Simulation summary

- Fe at the Σ5 (310)[001] symmetric tilt grain boundary in fcc Cu, substituting on the most open Cu site, one solute atom per 0.81 nm²: DFT-r2SCAN (remark: this method missed its lab check) solute segregation energy, referenced to a substitutional site in bulk Cu (negative values favour segregation) -0.27 eV